First-principles data

crystal; space group; functional; result
In3 Sr1 Zn1; #107; r2SCAN; "quadrupole coupling size (Zn) 6.72 MHz; highest NQR line (Zn) 2.01 MHz"
Ga1 Mg1 O4 V1; #91; r2SCAN+U; "quadrupole coupling size (Ga) 6.06 MHz; highest NQR line (Ga) 3.44 MHz; field gradient Vzz (V) -7.04 ×10²¹ V/m²; field gradient's asymmetry (V) 0.79; quadrupole coupling size (V) 8.85 MHz; highest NQR line (V) 1.77 MHz"
Cl3 Cs1 Zn1; #12; r2SCAN+rVV10; "quadrupole coupling size (Zn) 13.3 MHz; highest NQR line (Zn) 3.71 MHz"
V2MnAl; Immm; r2SCAN; "quadrupole coupling size (Mn) 29.8 MHz; highest NQR line (Mn) 8.78 MHz; field gradient Vzz (Al) 1.28 ×10²¹ V/m²; field gradient's asymmetry (Al) 0.22; quadrupole coupling size (Al) 4.53 MHz; highest NQR line (Al) 1.34 MHz"
Br2 Cl1 N3 Sr6; #164; r2SCAN; "quadrupole coupling size (Cl) 2.95 MHz; highest NQR line (Cl) 1.47 MHz"
C9H7BrCuN3O2; #2; r2SCAN+rVV10; "quadrupole coupling size (Br) 109 MHz; highest NQR line (Br) 60.4 MHz"
SrAl2Se4; Cccm; r2SCAN+rVV10; "quadrupole coupling size (Al) 3.02 MHz; highest NQR line (Al) 0.889 MHz"
Ca1 Ge1 Ir1; #129; r2SCAN; "quadrupole coupling size (Ge) 10.6 MHz; highest NQR line (Ge) 1.77 MHz"
As1 Mn1 S1; #14; r2SCAN; "quadrupole coupling size (As) 235 MHz; highest NQR line (As) 118 MHz; field gradient Vzz (S) 10.8 ×10²¹ V/m²; field gradient's asymmetry (S) 0.19; quadrupole coupling size (S) 18.1 MHz; highest NQR line (S) 9.11 MHz"
Ga1 Mn1 Zn2; #139; r2SCAN; "quadrupole coupling size (Zn) 2.21 MHz; highest NQR line (Zn) 0.663 MHz; field gradient Vzz (Ga) 8.28 ×10²¹ V/m²; field gradient's asymmetry (Ga) 0.00; quadrupole coupling size (Ga) 34.2 MHz; highest NQR line (Ga) 17.1 MHz"
La1 Pd4 Si4 Sr1; #123; r2SCAN; "quadrupole coupling size (La) 1.64 MHz; highest NQR line (La) 0.352 MHz; field gradient Vzz (Pd) 1.87 ×10²¹ V/m²; field gradient's asymmetry (Pd) 0.21; quadrupole coupling size (Pd) 29.9 MHz; highest NQR line (Pd) 8.89 MHz"
Pd3 Sr2 Zn2; #12; r2SCAN; "quadrupole coupling size (Zn) 19.7 MHz; highest NQR line (Zn) 5.77 MHz"
Cs2 Hf1 Li1 Sb2; #72; r2SCAN+rVV10; "quadrupole coupling size (Li) 0.081 MHz; highest NQR line (Li) 0.045 MHz; field gradient Vzz (Hf) -20.6 ×10²¹ V/m²; field gradient's asymmetry (Hf) 0.48; quadrupole coupling size (Hf) 1675 MHz; highest NQR line (Hf) 350 MHz"
Mg1 Sn4 Ti1; #140; r2SCAN; "quadrupole coupling size (Ti) 13.2 MHz; highest NQR line (Ti) 2.83 MHz; field gradient Vzz (Sn) -22.0 ×10²¹ V/m²; field gradient's asymmetry (Sn) 0.36"
Al1 Ca1 Pt1 Sr1; #160; r2SCAN+rVV10; "quadrupole coupling size (Ca) 0.433 MHz; highest NQR line (Ca) 0.093 MHz; field gradient Vzz (Al) 3.87 ×10²¹ V/m²; field gradient's asymmetry (Al) 0.00; quadrupole coupling size (Al) 13.7 MHz; highest NQR line (Al) 4.12 MHz"
Cu1 P1 Ta4; #124; r2SCAN; "quadrupole coupling size (Cu) 3.58 MHz; highest NQR line (Cu) 1.79 MHz; field gradient Vzz (P) 7.17 ×10²¹ V/m²; field gradient's asymmetry (P) 0.00"
Br6 Ca1 Cs1 U1; #163; r2SCAN+U; "quadrupole coupling size (Ca) 0.110 MHz; highest NQR line (Ca) 0.023 MHz; field gradient Vzz (Br) -6.79 ×10²¹ V/m²; field gradient's asymmetry (Br) 0.48; quadrupole coupling size (Br) 50.7 MHz; highest NQR line (Br) 26.3 MHz"
Co1 Ga1 Mn1 Ti1; #47; r2SCAN; "quadrupole coupling size (Mn) 20.3 MHz; highest NQR line (Mn) 5.76 MHz; field gradient Vzz (Co) 3.44 ×10²¹ V/m²; field gradient's asymmetry (Co) 0.50; quadrupole coupling size (Co) 35.0 MHz; highest NQR line (Co) 7.30 MHz"
Ge1 La8 Zn2; #12; r2SCAN; "quadrupole coupling size (Ge) 30.3 MHz; highest NQR line (Ge) 4.92 MHz"
Ga2 Ta1 Zr1; #62; r2SCAN; "quadrupole coupling size (Ta) 818 MHz; highest NQR line (Ta) 170 MHz"
Mn1 Na3 Rh3 S8; #166; r2SCAN; "quadrupole coupling size (Mn) 14.2 MHz; highest NQR line (Mn) 4.26 MHz; field gradient Vzz (Rh) -2.83 ×10²¹ V/m²; field gradient's asymmetry (Rh) 0.82"
O8 S2 Sr1 Zn1; #148; r2SCAN; "quadrupole coupling size (Zn) 2.75 MHz; highest NQR line (Zn) 0.826 MHz; field gradient Vzz (S) -0.25 ×10²¹ V/m²; field gradient's asymmetry (S) 0.00; quadrupole coupling size (S) 0.418 MHz; highest NQR line (S) 0.209 MHz"
Ru5 Sc2 Si2 V1; #127; r2SCAN; "quadrupole coupling size (V) 0.365 MHz; highest NQR line (V) 0.078 MHz; field gradient Vzz (Si) -0.21 ×10²¹ V/m²; field gradient's asymmetry (Si) 0.80"
CsNiS; C2/m; r2SCAN+rVV10; "quadrupole coupling size (Ni) 23.8 MHz; highest NQR line (Ni) 13.4 MHz; field gradient Vzz (S) -7.10 ×10²¹ V/m²; field gradient's asymmetry (S) 0.16; quadrupole coupling size (S) 11.9 MHz; highest NQR line (S) 5.98 MHz"